DFT results

When tetragonal CdSiAs₂(110) with a tetragonal AgGaSe₂(110) overlayer, coincidence cell 3 is calculated with r2SCAN+rVV10 with HSE06 band edges (remark: this method missed its lab check), the valence offset (film less substrate) is -0.48 eV and the conduction offset (film less substrate) is -0.55 eV.

We ran r2SCAN with HSE06 band edges on a NbB₂ contact on Si(001) (remark: this method failed its lab check) and found that its electron barrier is 0.42 eV and its hole barrier is 0.70 eV.

When Pbcn Mo2C(010) on Pm-3m Na3OCl(100) is calculated with r2SCAN+rVV10, the shortest distance across is 1.95 Å and the interface dipole is 2.33 eV.

We ran HSE06 on zinc-blende BeTe(110) with a tetragonal Ga₂AsP(100) [zincblende (110)] overlayer (remark: not checked against measurements) and found that its valence offset (film less substrate) is -0.05 eV and its conduction offset (film less substrate) is -0.67 eV.

We ran HSE06 on thallium occupying Ge or Si lattice sites at the interface of Si₀.₇₅Ge₀.₂₅ on (110)-oriented silicon (1.19×10¹⁴ per cm²) (remark: the alloy is an ordered stand-in) and found that its segregation energy (from the interior of Si) is -0.12 eV, its segregation energy (from the interior of Si0.75Ge0.25) is 0.03 eV and its partition energy (inside Si0.75Ge0.25 less inside Si) is -0.15 eV.

We ran r2SCAN+rVV10 on the tetragonal Ga₂AsP(001) [zincblende (100)]/TiO₂(112) (I4₁/amd) interface and found that its work of separation is 0.67 J/m², its shortest distance across is 1.96 Å and its interface dipole is -0.50 eV.

We ran r2SCAN+rVV10 on the cubic ZrIr₃(100)/cubic TiC(100) interface and found that its work of separation is 3.90 J/m², its shortest distance across is 2.05 Å and its contact potential is 0.50 eV.

We ran r2SCAN with HSE06 band edges on a ScB₁₂ contact on AlP(110) (remark: this method failed its lab check) and found that its electron barrier is 0.32 eV and its hole barrier is 1.94 eV.